Simulation summary

* B2 ZnY (Pm-3m): DFT-PBEsol density of states within about 0.2 eV of the Fermi level 1.122 states/eV per atom, mean Fermi velocity 3.055 10⁵ m/s
* 2H-SiC (P63mc), started as wurtzite: DFT-r2SCAN (remark: doubtful: it includes the strain energy of another functional's geometry) formation energy -0.4 eV/atom; vs observed: SiC (β, cubic, F-43m): formation enthalpy = -65.3 kJ/mol (298 K)
* TaNb2VO10 (Amm2): DFT-PBE (remark: doubtful) mean electron effective mass 1.17 m_e
* Na2VNbO6 (Fm-3m): DFT-PBEsol (remark: doubtful) mean electron effective mass 0.38 m_e
* Ba3SrNb2O9 (No. 194), at 2 GPa: WC hole mass (harmonic mean over directions) 2.215 m_e
* YAl2 (No. 227), at 2 GPa: DFT-r2SCAN (remark: without LO-TO splitting) highest zone-center phonon frequency 407 cm-1
* BN (No. 216), -1.5% biaxial strain in the (111) plane: CHGNet 0.3.0 (machine-learned potential) energy relative to the unstrained cell 6.412 meV/atom, mean in-plane stress, positive in tension -12.54 GPa
* InAl3P2As2 (No. 25), -1.5% biaxial strain in the (010) plane: PBE0@PBE calculated band gap 2.3 eV
* Hf2Zr2N3 (No. 160): r2SCAN+rVV10 density of states within about 0.2 eV of the Fermi level 0.634 states/eV per atom
* Co4Al3Fe (No. 123): EAM (force field) lowest optical phonon at the zone centre (negative if imaginary) 58.80 cm⁻¹
* Li4TaBiNb2O12 (No. 146), +1.5% uniaxial strain along [0001]: PBE0@PBE calculated smallest direct gap 4.354 eV
* RuSi2 (No. 225), on the lattice of CoSi2: RPBE density of states within about 0.2 eV of the Fermi level 0.613 states/eV per atom, mean Fermi velocity 6.436 10⁵ m/s